Simulation summary

According to WC, Ga3Al5P8 (R3m) has a computed largest spacing between adjacent energy levels near the Fermi level of 1.387 eV and a computed E$_{gap}$ (HOMO-LUMO) of 1.387 eV.

According to PBEsol, Nb3Ru4Ga (R-3m) has a stiffness matrix element C33 of 372.0 GPa, a stiffness matrix element C44 of 34.44 GPa and a ν$_{H}$ of 0.417.

According to r²SCAN+rVV10, SnGe$_{3}$Te$_{4}$ (Pm) has a unit-cell edge length a of 7.363 Å, a unit-cell parameter b of 4.240 Å and a c of 7.703 Å.

At the r2SCAN level, a neutral Zr vacancy (next to 3 C and 3 N) in Zr3NbC2N2 (R-3m) (32-atom cell) shows a mean outward NN displacement Δr around the defect of 0.086 Å and a maximum displacement of a host atom from its unrelaxed position of 0.144 Å.

At the RS-DDH level, Bi$_{2}$Si$_{3}$O$_{9}$ (P6$_{3}$/m) shows a computed largest spacing between adjacent energy levels near the Fermi level of 6.252 eV and a computed E$_{gap}$ (HOMO-LUMO) of 6.252 eV.

At the r²SCAN+D3(BJ)+SOC level, a neutral Sc vacancy in Sc2Ru3In (Cmmm) (24-atom cell, from the pure elements) (remark: doubtful: it includes the strain energy of another functional's geometry) shows a ΔE$_{f}$ of 4.67 eV.

According to PBEsol, a neutral silicon vacancy (site 8 of 9) in Sn$_{4}$GeSi$_{9}$ (Cm) (42-atom cell, from the pure elements) (remark: doubtful: a label or description may not fit the structure that was computed) has a ΔE$_{f}$ of 1.07 eV.

According to PET-OMAD-S (machine-learned potential), Cd substituting for Cu (site 1 of 2) in Cu3BiSe4 (Pmn21) (1 in 12) has a substitution energy E$_{sub}$ of -0.57 eV.